First-principles data

compound, system, method, remark, mean harmonic wavenumber weighted by IR intensity [cm^-1], harmonic frequency with H replaced by D [cm^-1]
amorphous SiO2 with 4.1 OH per nm², "band of the O-C stretch of CH3 bonded to O (mixed with the Si-O stretch of O bonded to Hf and Si; the 3rd highest in wavenumber of 3 such; 2 modes per cell) at the reacting site before the step O-H* + O-Hf(OMe)3* → (O)2Hf(OMe)2* + MeOH (earlier: Hf(OMe)4 monomer binds at O-H and loses OMe as MeOH), 1.5 nm² cell", r2SCAN+rVV10, "such values missed their lab check in r2SCAN+rVV10; one small patch, and a learned potential made the glass", 1037, 1029